| Crystal | Symmetry | Functional | Volume per atom [Å³ per atom] |
|---|---|---|---|
| La2NiPdZn | Cm, No. 8 | DFT-r2SCAN | 21.7 |